First-principles data

monoclinic Be2 In1 N5 Si2 (#4) by r²SCAN → volume per atom 10 Å^3/atom
orthorhombic Ni1 P2 S4 Ti5 (#51) by r²SCAN → D_calc 4.27 g cm⁻³, E_compound − E_competing phases 83 meV atom⁻¹, E_coh 5.26 eV atom⁻¹, total density of states (TDOS) at E_F 0.52 per eV per atom
orthorhombic Mn1 O5 Si1 Sr1 (#64) by r2SCAN+U → computed energy band gap 2.0 eV
AlTi3N5 (P-1) by r²SCAN → total magnetic moment per atom 0.0 μB per atom
BaSr5O6 (C2/m) by r²SCAN → volume per atom 18 Å^3/atom
CoPdCu6 (Fm-3m), double counting: fixed, bands: r2scan, kelvin: 600 by r2SCAN+DMFT at 600 K with a fixed double counting → magnetic-ion share of the DMFT DOS at the gap edge where that share is smaller (0 if gapless or if a wide band sets the gap) 0.00 %
AgNbF6 (Fm-3m) by r²SCAN → volume per atom 20 Å^3/atom
orthorhombic Mn7 O16 Si1 (#65) by r2SCAN+U → site magnetic moment (max.) 2.52 μ_B, volume magnetization μ_0M 0.16 T, energy by which FM order is favored over the best competing order -28 meV per magnetic atom
tetragonal Ni5 Pt7 (#123), (112)-oriented surface by r²SCAN → γ_surf 1.9 J/m²
TaNbOs8 (P4/m) by r²SCAN → D_calc 20.10 g cm⁻³, E_compound − E_competing phases 121 meV atom⁻¹, E_coh 7.88 eV atom⁻¹, total density of states (TDOS) at E_F 0.78 per eV per atom
monoclinic Mn3 O8 Si1 (#12) by r²SCAN → formation energy from the elements -2.2 eV atom⁻¹
tetragonal As1 Cd4 I1 Se2 (#121) by r2SCAN+rVV10 → D_calc 5.50 g cm⁻³, E_coh 2.43 eV atom⁻¹
monoclinic F5 Na1 V1 (#15) by r2SCAN+U → volume per atom 14 Å^3/atom
Cs3TlI4 (R-3m), (0001) surface by r²SCAN → γ_surf 0.1 J/m²
Co7H (R-3m) by r²SCAN → modulus of rigidity (G) 104 GPa, modulus of elasticity in tension 267 GPa
orthorhombic N3 Ta1 Zr1 (#62) by r²SCAN → volume per atom 11 Å^3/atom
rhombohedral Ca1 Cu1 Li3 Te3 (#160) by r2SCAN+rVV10 → modulus of rigidity (G) 23 GPa, modulus of elasticity in tension 57 GPa
orthorhombic As1 Hf1 Te1 (#71) by r2SCAN+rVV10 → formation energy from the elements -0.9 eV atom⁻¹
monoclinic Nb1 O5 Sc2 (#14) by r²SCAN → formation energy from the elements -3.4 eV atom⁻¹
cubic Al4 Be4 Fe1 Rh7 (#215) by r²SCAN (remark: the magnetic order is undecided) → total magnetic moment per atom 0.2 μB per atom
orthorhombic Gd2 O5 Sr2 (#55) by r²SCAN → volume per atom 16 Å^3/atom
monoclinic Ga3 O6 Y1 (#14) by r²SCAN → volume per atom 12 Å^3/atom
trigonal Ga1 Sn2 V9 (#165) by r²SCAN → volume per atom 15 Å^3/atom
trigonal Nb1 S3 V1 (#165) by r2SCAN+rVV10 → total magnetic moment per atom 0.1 μB per atom